r2SCAN meta-GGA predicts that the (013) surface of HfCoP (space group Pnma) (no spin) has a work function of 4.0 eV.
r2SCAN+U predicts that monoclinic Ni<sub>2</sub>TiSi<sub>2</sub>O<sub>8</sub> (space group P2<sub>1</sub>/c, #14) has a density of 4.14 g/cm³ and an energy above competing phases of 109 meV/atom.
r2SCAN+rVV10 predicts that orthorhombic CuZn<sub>5</sub>S<sub>5</sub>Br (space group Pmc2<sub>1</sub>, #26) has an energy of formation of -0.9 eV per atom.
HSE06 hybrid DFT predicts that orthorhombic EuB<sub>2</sub>O<sub>4</sub> (space group Pccn, #56) has an energy of formation of -2.8 eV per atom.
r2SCAN meta-GGA gives the anticotunnite Na<sub>2</sub>S(001) surface a surface energy of 0.4 J/m².
r2SCAN meta-GGA gives tetragonal Cu<sub>3</sub>Al<sub>2</sub> (space group I4/mmm, #139) a calculated band gap of 0.0 eV. Experimentally, Cu3Al2 (δ) has a band gap of 0 eV (metallic, no gap).
r2SCANh predicts that rhombohedral Ti<sub>2</sub>TaP<sub>6</sub>SeO<sub>24</sub> (space group R3, #146) has a net moment of 0.0 μB per atom.
HSE06 hybrid DFT predicts that orthorhombic NaP (space group P2<sub>1</sub>2<sub>1</sub>2<sub>1</sub>, #19) has a calculated band gap of 1.6 eV.